Simulation summary

NbCl2BrI [Immm], Cl-site S (SCl), site fraction 1/12 by rVV10 => cell spin magnetic moment 1 μ_B, largest on-site spin moment 0.427 μ_B
PtLa2Se [P63/mmc] by GGA-PBEsol => compression modulus 71 GPa
GaPt4Ca2Si3 [C222], Si-site Al (AlSi) (5-fold site), site fraction 1/9 by HSE06 hybrid DFT (remark: doubtful: it includes the strain energy of another functional's geometry) => substitution energy -0.20 eV
NaCsSe [P4/nmm], neutral H interstitial defect (H_{i}), cell size N_atoms = 24 by MS0 => calculated largest Eg near the Fermi energy 1.256 eV, calculated occupied-unoccupied gap 1.256 eV